We ran DFT (LDA) on Fe2IrZn (space group Cmmm) (spins up-up-down) and found that its density of states within about 0.4 eV of the Fermi energy is 1.139 states/eV per atom, its DOS spin polarization near E_F is -5.80 %, its maximum spin magnetic moment on a single atom is 2.011 Bohr magnetons and its relative energy ΔE (FM start = 0) is 48.92 meV per Fe atom.
We ran r2SCAN+D3(BJ)+SOC on PdAu₄Ag₃ (space group I4/mmm, #139) and found that its calculated bandgap energy is 0.00 eV.
We ran DFT-r2SCAN on Fe₄Pt₃Mn (space group Pmmm, #47) and found that its longitudinal wave velocity of the polycrystalline aggregate is 4.532 km s⁻¹, its polycrystalline shear wave velocity is 2.166 km s⁻¹ and its Θ_D (elastic) is 301.8 K.
We ran PET-OMAD-S (machine-learned potential) on Sc3BiS2 (space group Immm) and found that its polycrystalline shear modulus in the Voigt-Reuss-Hill approximation is 44.84 GPa, its polycrystalline Young's modulus (Hill) is 115.1 GPa, its VRH Poisson's ratio is 0.284, its longitudinal wave velocity of the polycrystalline aggregate is 5.139 km s⁻¹, its polycrystalline shear wave velocity is 2.824 km s⁻¹ and its Θ_D (elastic) is 344.8 K.
We ran PET-MAD-S 1.6 (machine-learned potential) on ZrTi6Sn4 (space group R-3m) (-1% biaxial strain in the (0001) plane) and found that its strain-induced change in total energy is 2.879 meV/atom and its average in-plane stress (tensile positive) is -2.447 GPa.
We ran DFT-r2SCAN on Hf₄CoNi₃Ge₄ (space group I4̄2m, #121) ((001) plane strained biaxially by +2%) and found that its density of states within about 0.4 eV of the Fermi energy is 0.620 states/eV per atom, its strain-induced change in total energy is 9.357 meV/atom and its average in-plane stress (tensile positive) is 4.787 GPa.
We ran DFT-r2SCAN on Ba2In7Sn (space group P-4m2) (-1.5% uniaxial strain along [110], other dimensions held) (remark: doubtful) and found that its density of states within about 0.2 eV of the Fermi energy is 0.252 states/eV per atom.
When LiNbO3-type ZnTiO₃ is calculated with DFT-HSE06, the calculated bandgap energy is 4.61 eV. In the lab, ZnTiO3 (R-3) shows a band gap of 3.1 eV.
We ran DFT-PBEsol on YSc3Sb3Te (space group Amm2) and found that its density of states within about 0.4 eV of the Fermi energy is 0.346 states/eV per atom.
We ran PET-MAD-S 1.6 (machine-learned potential) on PbZnSSe (space group R3̄m, #166) (remark: without LO-TO splitting) and found that its highest phonon wavenumber at q = 0 (without LO–TO splitting) is 237 cm-1.
We ran DFT-HSE06 on CdAlNO (space group Pmc21) and found that its CBM effective mass is 0.25 m0.
We ran HSE12s on Fe₂AgS₄ (space group Fd3̄m, #227) (remark: not the ground state) and found that its maximum spin magnetic moment on a single atom is 3.189 Bohr magnetons.